[HSE06+D3(BJ)] Ta₅CdS₁₂ [P3], far configuration (remark: doubtful: it includes the strain energy of another functional's geometry): pair association energy (negative favors association) = -1.233 eV
[r²SCAN] ordered PbSe₀.₄Te₀.₆ [Immm], (100) surface plane, slab thickness = 8.9 Å (remark: doubtful: the cells may differ in a second way, such as a distortion that only some of them made, so their differences needn't come from the stated change): EA = 3.6 eV
[PBEsol+SOC] HfTiNiSi₃ [Amm2], (010) surface plane, slab thickness = 3.7 Å: surface energy γ = 1.8 J m⁻²
[EAM (force field)] Co₂PtNi [I4/mmm], (100) surface plane, slab thickness = 5.4 Å: surface energy γ = 2.4 J m⁻²